According to r2SCAN meta-GGA, a neutral N-on-P antisite (site 2 of 2) in In3N2P (R3) (24-atom cell, from the pure elements) has a formation energy of -0.04 eV.